Simulation summary

According to r²SCAN+SOC, a (101̄0) slab of tantalum ruthenium nitride Ta₂RuN₃ (space group P6̄2m) (8.9 Å thick) has a surface energy γ of 3.2 J m-2.